Simulation summary

formula  symmetry  method  remark  highest phonon wavenumber at q = 0 (without LO–TO splitting) [cm^-1]
D019 Co₃W  P6₃/mmc  GGA-PBEsol  without LO-TO splitting  310
cubic NaRb₂AsF₆  Fm3̄m  N12  without LO-TO splitting  486
trigonal ZnBeMgTe₃  P3m1  r²SCAN  without LO-TO splitting  455
HfSSe  P3m1  HSE06+D3(BJ)  without LO-TO splitting  337